First-principles data

hybrid DFT (HSE06) gives a complex of Hf-site Sc and a vacant O site (ScHf–VO) in monoclinic HfO2 (charge +2, spin 1/2, on the O site with 3 Hf at a mean 2.08 Å, about C1 symmetry, nucleus: Sc with 6 O at 2.04 to 2.17 Å, part of the defect, 2.17 Å from the atom with the most spin) (remark: transition-metal guests' couplings missed their lab check) an isotropic ⁴⁵Sc hyperfine coupling a of -12.5 MHz and an axial ⁴⁵Sc hyperfine coupling b (A∥ = a + 2b) of 1.72 MHz. hybrid DFT (HSE06) gives Sc on Ga's site next to interstitial N in wurtzite GaN in P63mc (charge +2, spin 1/2, about Cs symmetry, nucleus: Ga with 4 N at 1.89 to 2.04 Å, 2.04 Å from the atom with the most spin, mean of 2 alike) a quadrupole coupling eQVzz/h of ⁶⁹Ga of 68.7 MHz, a field-gradient asymmetry η of 0.10, a net spin on the atom (in its Voronoi cell) of 0.034 electrons, a net s spin on the atom (in its PAW sphere) of 0.002 electrons, a net p spin on the atom (in its PAW sphere) of 0.028 electrons and a net d spin on the atom (in its PAW sphere) of 0.009 electrons. r²SCAN+rVV10 on rescaled rev-vdW-DF2 geometries gives the outward Si diffusion step at the NiAl(110) surface terminated by Al and Ni (1.4 Si·nm⁻², most stable 2.15–4.3 Å subsurface site → most stable surface site) (remark: not checked against measurements; metastable, as a structure with a displaced host atom lies over 1 eV lower; not the effective barrier, as the route passes a lower minimum that would trap the atom) an energy of the saddle point relative to the starting site (without zero-point energy) of 0.08 eV. r²SCAN+rVV10//rev-vdW-DF2 predicts that the reaction Ti(CH3CH(CH3)O)2N* → Ti(CH3CH(CH3)O)N* + CH3CH(CH3)O* on N/Ti-terminated TiN(100) (remark: this method puts whole depositions too far uphill) has a reaction energy (each species adsorbed separately) of 1.43 eV. transition-state theory with Eckart tunneling on ωB97M-V//ωB97X-D3(BJ) predicts that the vapor-phase ligand metathesis of GeH4 with Al(CH3)2Cl giving GeH3Cl and AlH(CH3)2 (remark: not checked against measurements) has a log10 of the reaction probability per collision (100 °C, high-pressure limit) of -18.8, a log10 of the reaction probability per collision (200 °C, high-pressure limit) of -15.6, a log10 of the reaction probability per collision (300 °C, high-pressure limit) of -13.6 and a log10 of the reaction probability per collision (400 °C, high-pressure limit) of -12.1. rev-vdW-DF2 predicts that an ordered monolayer of the aminosilane C10H12F5NSi (O-H* + R-SiMe2(NMe2) → O-SiMe2R* + HNMe2, R = pentafluorophenyl) on hydroxylated α-Al2O3(0001), with 15.3 bridging OH per nm² (2.56 molecules per nm², 2 per cell) (remark: this kind of calculation missed its lab check; such changes were mostly too negative) has a change in work function on coating (the step in the vacuum level, with no band bending) of 1.49 eV. optB88-vdW//rev-vdW-DF2 predicts that the decomposition of adsorbed SiF2 to adsorbed SiF and adsorbed F on silicon-terminated HfSi(210) (indexed with b < c < a) (remark: the same calculation in rev-vdW-DF2 missed its lab check) has an activation barrier from the adsorbed reactant of 0.26 eV and an energy of the transition state relative to the gas-phase reactant of -1.61 eV. hybrid DFT (HSE06) gives a near-interface O_i at the GaN(0001)/HfO2 interface (5.4 Å into the GaN from interface 2, the N face, (000-1), of GaN against HfO2, bonded to 4 Ga at charge +2, bonded to 2 Ga + 1 N at charge 0) (remark: one site in one model; the defect moves or rebonds away from this site) a net spin moment (charge state +1) of 1 μB, a length of the O atom's shortest bond, to Ga (charge state +1) of 2.006 Å, an intrinsic atomic orbital (IAO) charge of the O atom (charge state +1) of -0.70 e and a largest Hirshfeld spin of one atom, on N (charge state +1) of 0.39 μB. DFT (r2SCAN) gives a complex of Si-site Be and Si-site Ti (BeSi–TiSi) in 4H-SiC (4H stacking, defect charge -2, Si site with 4×C at 1.89 to 1.90 Å plus Si site with 4×C at 1.88 to 1.89 Å) a Bader charge of C (one atom 1.2 Å from the defect's centre) of -2.43 e, a Bader charge of C (one atom 2.0 Å from the defect's centre) of -2.74 e, a Bader charge of C (mean over 2 atoms 2.6 Å from the defect's centre) of -2.54 e, a Bader charge of Si (mean over 2 atoms 2.7 Å from the defect's centre) of 2.73 e, a Bader charge of C (mean over 2 atoms 3.0 Å from the defect's centre) of -2.75 e and a Bader charge of C (one atom 3.4 Å from the defect's centre) of -2.55 e. RPBE//rev-vdW-DF2 gives Mo(C6H6)(CO)3* on CO-precovered Mo(110), 9.1 CO nm⁻² (in-plane cell area 1.75 nm²) (remark: the same calculation in rev-vdW-DF2 missed its lab check on clean surfaces; it may split as it lands) a change in adsorption energy from the clean surface (positive if weaker) of 1.59 eV. r²SCAN+rVV10 gives the reaction O-InMe(dmp)* + H2O → O-In(OH)(dmp)* + CH4 (co-reactant's ligand exchange; following O-H* + InMe2(dmp) → O-InMe(dmp)* + CH4; the grafted In is bonded to one O and one OH of the surface; dmp = 3-dimethylaminopropyl) on hydroxylated cubic bixbyite In2O3(111) with 3.4 bridging OH groups per nm² (A = 1.78 nm² per surface cell) (remark: the saddle covers only part of the step) a zero-point correction to the activation barrier (from the adsorbed state) of -0.18 eV and a zero-point correction to the transition-state energy (relative to the separated reactants) of -0.06 eV. DFT (r2SCAN) predicts that germanium impurity at the (10-12)[1-210] symmetric tilt boundary in hexagonal close-packed ruthenium (solute on the most highly compressed Ru site, 0.69 nm² of boundary per solute atom) (remark: this method missed its lab check) has a segregation energy from a substitutional site in bulk Ru (negative if bound) of -0.83 eV. optB88-vdW on rev-vdW-DF2 geometries predicts that an ordered monolayer of the thiol C11H22S (R-SH → RS* + ½ H2, R = undec-10-enyl) on pristine Ir(111) (grafting density 5.24 molecules/nm², 1 per simulation cell) (remark: this kind of calculation missed its lab check; such changes were mostly too negative; noisy by about 0.05 eV) has a change in work function on coating of -1.89 eV. ωB97X-D3(BJ) gives the product complex of the gas-phase abstraction Ni(tmeda)Cl2 + O → Ni(CH3N(CH2)CH2CH2N(CH3)CH3)Cl2 + OH (triplet; tmeda: tetramethylethylenediamine) (remark: spin-contaminated) a net spin population on the first reactant's atoms of 1.32. B3LYP-D4/C-PCM predicts that the eighth transition state in the aqueous cleavage of the Si-N bond of Si(NH2)2-NH in the ring Si(NH2)2NH(SiH2NH)3 (a cluster model of silicon nitride) by water (helped by H3PO4) (3 further explicit waters, etchant at 1 mol/L, associative path; at this point: Si-N breaks) has a Si-N distance (bond to the leaving group) of 2.537 Å and a magnitude of the imaginary frequency of 129 cm-1. r²SCAN+rVV10 gives the ligand transfer F* + HCOOH → HCOO* + HF, which hands HCOO to a top Si atom (originally bonded to 3 O and 1 F) on α-cristobalite SiO2(101) with an F coverage of 4.9 nm⁻² (surface area of 1.63 nm² per cell) (remark: not checked against measurements) an adsorption energy before reaction (negative if bound) of -0.45 eV, a reaction energy (from the separated reactants to the separated products) of 0.57 eV, a reaction energy (from the separated reactants to the adsorbed products, before desorption) of 0.06 eV and a desorption energy of the gaseous product of 0.51 eV. r²SCAN+rVV10 gives Hf(NMe2)4 adsorbed on Ge(110), with one H on each top Ge atom (coverage 0.74 per nm², intact) a shortest nonbonded distance from adsorbate H to surface Ge of 2.96 Å and a largest change in Hf-N bond length on adsorption of 0.014 Å. HSE06 on r²SCAN geometries gives a Zn atom (bonded to 4 O at 1.91 to 2.08 Å) in amorphous 2:1:2 indium-gallium-zinc oxide (undefected host, quenched structure no. 6) (remark: such values missed their lab check; a learned potential made the glass) a quadrupole coupling C_Q of ⁶⁷Zn of 18.7 MHz. RPBE on r²SCAN geometries predicts that Si-site Au (AuSi) in Mo3Si in No. 223 (chemical potentials bounded by the elemental phases or spontaneous vacancy formation, competing compounds not considered) (remark: not checked against measurements) has a solution energy (Mo-rich, Au from bulk Au) of 0.67 eV and a solution energy (Si-rich, Au from bulk Au) of 1.89 eV. TASK gives a Si vacancy with added 3 H near the interface of SiO2 on 4H-SiC(11-20) (2.3 Å into the 4H-SiC from interface 1) (remark: one site in one model; the same calculation in HSE06 missed its lab check) a transition level above valence band of 4H-SiC (0/-1) of 1.13 eV. rev-vdW-DF2 gives PH2 on Al/Cu-terminated η2-CuAl(001) (axis setting b < c < a) (remark: this method missed its lab check) a formation energy (against PH3(g) and H2(g)) of -1.26 eV. hybrid DFT (HSE06) gives a complex of an As-on-Ga antisite and a vacant Ga site (AsGa–VGa) in GaAs (charge 0, spin 1/2, about C1 symmetry, nucleus: As with 3 Ga at 2.42 to 2.45 Å, 3.66 Å from the atom with the most spin) (remark: probably depends on the cell's size; the isotropic part lacks core polarization; in a test radical the isotropic part was over 25% off the all-electron value) a principal ⁷⁵As hyperfine value (smallest in size) of 62.7 MHz, a principal ⁷⁵As hyperfine value (middle in size) of 63.7 MHz and a principal ⁷⁵As hyperfine value (largest in size) of 102 MHz. PBEsol on HSE06 geometries gives Si on Zr's site next to Ta on Zr's site in monoclinic ZrO2 in P21/c (charge 0, spin 1/2, about C1 symmetry, nucleus: Si with 3 O at 1.66 to 1.69 Å, part of the defect and with the most spin) (remark: this charge is never the stable one; the isotropic part lacks core polarization) an isotropic ²⁹Si hyperfine coupling a of -1490 MHz and an axial ²⁹Si hyperfine coupling b (A∥ = a + 2b) of -53.2 MHz. DFT (r2SCAN) gives an O atom (bonded to 3 In and 1 Zn; 3.65 Å from the defect) at interstitial H (charge -1; as H on metal; nearest metals In at 1.8 Å, In at 1.9 Å, In at 2.1 Å, Zn at 3.1 Å and In at 3.4 Å) in amorphous In-Zn oxide (In:Zn = 5:1) (remark: such values missed their lab check; a learned potential made the glass; the structure isn't a minimum in HSE06; usually not the lowest form at this charge) a quadrupole coupling C_Q of ¹⁷O of 3.25 MHz and a field-gradient asymmetry η of 0.15.